DFT results

NaSiB<sub>6</sub> (Cmce) by r²SCAN+rVV10 → magnetic moment 0.00 μ_B/atom
BeAlB<sub>4</sub> (P6/mmm) by G0W0@r²SCAN → G0W0 quasiparticle lifetime of electrons 2 eV above the Fermi level 16.9 fs, electron inelastic mean free path λ at 2 eV in the G0W0 approximation 23.1 nm, electron inelastic mean free path λ at 5 eV in the G0W0 approximation 4.9 nm, hot-hole lifetime at 2 eV (G0W0) 13.9 fs, hot-hole inelastic mean free path λ<sub>h</sub> at 2 eV from one-shot GW 15.6 nm
ZrNb<sub>12</sub>N (I4/mmm) by r²SCAN → mass per unit volume 8.34 g/cm^3, energy relative to the most stable decomposition products 15 meV per atom, E<sub>coh</sub> 6.53 eV/atom, total density of states (TDOS) at E<sub>F</sub> 1.15 per eV per atom
ReBr<sub>3</sub> (R-3m) by r²SCAN → magnetic moment 0.00 μ_B/atom